According to vdW-DF2, Se_i^{×} in Sn2SSe2Te [C2/m] (24-atom cell, from the pure elements) has a ΔE_f of -0.30 eV.
According to HSE06, the (001) surface of BaSO4 [Pnma] (3.6 Å film) has a valence band maximum below the vacuum level of 7.53 eV.
At the OFR2 level, Mn3Sn [P6_3/mmc] shows a magnetization M of 1.31 Bohr magnetons per atom.
At the PBEsol level, the (10-10) surface of BaCrS3 [P63/mmc] (17.1 Å film) shows a D(E) averaged from about 0.2 eV below to about 0.2 eV above E_F of 0.663 states/eV per atom, a near-E_F spin polarization of 67.58 % and a largest atomic spin magnetic moment of 1.737 Bohr magnetons.
At the r²SCAN+D3(BJ) level, V_Zn^{×} (site 2 of 7) in Zn7S5SeTe [R3m] (42-atom cell, from the pure elements) (remark: doubtful: it includes the strain energy of another functional's geometry) shows a ΔE_f of 2.97 eV.
At the PET-OMat-S (machine-learned potential) level, Ca2Pd [P-62m] shows an enthalpy of formation of -0.52 eV/atom.
According to AM05, Si_Sn (next to 4 Ge) in ordered Sn0.5Ge0.5 [R-3m] (1 in 16) has a D(E) averaged from about 0.4 eV below to about 0.4 eV above E_F of 0.113 states/eV per atom.
At the HSE06 level, CuAgZnSiSe2Te2 [C2] shows a volume per atom of 25.6 Å3/atom.
At the optB86b-vdW level, Hf_Ta in Ta2Co [I4/mcm] (1 in 16) shows a D(E) averaged from about 0.4 eV below to about 0.4 eV above E_F of 0.941 states/eV per atom.
At the r2SCAN level, Zr3In [P63/mmc] shows an enthalpy of formation of -0.28 eV/atom.
According to HSE12s+SOC, V_Cu^{×} (next to 9 Al and 3 Mo) in WMoCu2Al8 [P312] (36-atom cell) has a D(E) averaged from about 0.4 eV below to about 0.4 eV above E_F of 0.431 states/eV per atom.
At the r2SCAN level, V_Zr^{×} (13-fold site) in Zr6RuTe2 [P31m] (27-atom cell) shows a mean radial displacement of the defect's first coordination shell (positive outward) of -0.026 Å and a largest displacement magnitude among host-lattice atoms of 0.117 Å.
According to HSE06, KCuSi2 [P4/mmm] has a volume per atom of 41.6 Å3/atom.
According to PBEsol, CuCdGaS3 [Cm] has a Debye temperature from elastic wave velocities of 298.8 K.
According to HSE06, a thin film exposing the (100) face of SrS3 (about 13 Å thick, with Se for the outermost S) has an electron affinity χ of 3.66 eV.
At the rev-vdW-DF2 level, the (010) surface of Al2Te3 [Cc] (12.7 Å film) (remark: doubtful: it includes the strain energy of another functional's geometry) shows a surface energy γ of 0.43 J/m2.